First-principles data

| Crystal | Case | Theory | Remark | Shortest bond length Ni-Ni [Å] | Longest bond length Ni-Ni [Å] | Bond length Ni-C (to the adsorbate) [Å] |
|---|---|---|---|---|---|---|
| pristine Ni(111) | surface Ni atom (bonded to 9 Ni, and to C of the adsorbate; 0.1 Å above the adsorbate-free surface's top heavy atom; one of 4 alike) beside the adsorbed product of the step CoCp(CO)2 → Co(C5H5)(CO)* + CO*, adsorbate coverage of 1.20 per nm² | r2SCAN+rVV10 | the product may have lower forms | 2.43 | 2.51 | 1.94 |